Simulation summary

formula, symmetry, system, theory, lowest optical-branch frequency at the BZ center (negative for an imaginary mode) [cm⁻¹]
YAg2, P6/mmm, on the lattice of YGa2, r²SCAN, -99.86
hexagonal HfB2, -, at 16 GPa, PET-OMAD-S (machine-learned potential), 463.1